Simulation summary

## Ru6 cluster adsorbed on monolayer MoS2, lowest total energy among the structures sampled, no cluster-surface reaction
rev-vdW-DF2 results
remark: the same calculation in r2SCAN+rVV10 missed its lab check; rests on an intact structure that is metastable against reacting with the surface; its magnetic state differs between methods
reaction energy for dissociation into adsorbed fragments of 4 and 2 atoms: 2.35 eV

## cluster of 6 Mo atoms on the bare GaN(10-10) surface, lowest total energy among the structures sampled, no cluster-surface reaction
DFT (PBEsol) results
remark: the same calculation in r2SCAN+rVV10 missed its lab check; a larger cell may hold a lower, longer shape; rests on an intact structure that is metastable against reacting with the surface; the program warned about an electronic state; the flat form isn't level
reaction energy for dissociation into adsorbed fragments of 4 and 2 atoms: 2.36 eV
reaction energy for dissociation into adsorbed fragments of 3 and 3 atoms: 3.03 eV

## a 6-atom Pd cluster on Si(111), with one CH3 on each top Si atom, lowest form found, unreacted with the surface
r²SCAN+rVV10 results
remark: this method missed its lab check; may include a change of the surface itself; an atom lies within the surface; a much lower form may have been missed; rests on an intact structure that is metastable against reacting with the surface
reaction energy for dissociation into adsorbed fragments of 4 and 2 atoms: 2.52 eV

## a 6-atom W cluster on bare α-MoO3(010), lowest form found, unreacted with the surface
DFT (PBEsol) results
remark: the same calculation in r2SCAN+rVV10 missed its lab check; an atom lies within the surface; a larger cell may hold a lower, longer shape; rests on an intact structure that is metastable against reacting with the surface
reaction energy for dissociation into adsorbed fragments of 4 and 2 atoms: -2.45 eV

## Mo_6 adsorbed on F-for-N substituted TiN(111) (the next N layer fully replaced by F), lowest total energy among the structures sampled, no cluster-surface reaction
DFT (PBEsol) results
remark: the same calculation in r2SCAN+rVV10 missed its lab check; a larger cell may hold a lower, longer shape; rests on an intact structure that is metastable against reacting with the surface; an idealized termination
reaction energy for dissociation into adsorbed fragments of 4 and 2 atoms: 5.99 eV

## SiO2(101)-supported Rh_6 (α-cristobalite phase, 2.4 –OSiMe3 and 2.4 –OH per nm² of surface), lowest total energy among the structures sampled, no cluster-surface reaction
r²SCAN+rVV10 results
remark: this method missed its lab check; may include a change of the surface itself; an atom lies within the surface; rests on an intact structure that is metastable against reacting with the surface
reaction energy for dissociation into adsorbed fragments of 4 and 2 atoms: 3.41 eV
reaction energy for dissociation into adsorbed fragments of 3 and 3 atoms: 3.86 eV